| Formula | Symmetry | Case | Theory | Remark | Initial-state contribution to the P 2p XPS binding-energy shift from the pristine crystal, averaged over 2 atoms 2.6 Å from the defect centre [eV] | Initial-state P 2p core-level binding energy shift relative to the pristine crystal for an atom 2.7 Å from the defect center [eV] | Initial-state contribution to the Ga 2p XPS binding-energy shift from the pristine crystal, averaged over 2 atoms 2.8 Å from the defect centre [eV] | Initial-state Ga 2p core-level binding energy shift relative to the pristine crystal for an atom 2.9 Å from the defect center [eV] | Mean Ga 2p BE shift vs. defect-free bulk in the initial-state approximation (2 atoms 4.0 Å from the defect centre, lower-valued of 2 groups at this distance) [eV] | Initial-state Ga 2p core-level binding energy shift relative to the pristine crystal, averaged over 2 atoms at 4.0 Å from the defect center (higher value of 2 inequivalent site types at that distance) [eV] |
|---|---|---|---|---|---|---|---|---|---|---|
| zinc-blende GaP | #216 | N-Si pair (N<sub>P</sub>–Si<sub>Ga</sub>), charge -1 | r²SCAN | such values missed their lab check, which had only other elements; one k-point can split like atoms by about 0.3 eV | -0.05 | -1.01 | -0.23 | -0.39 | -0.51 | -0.34 |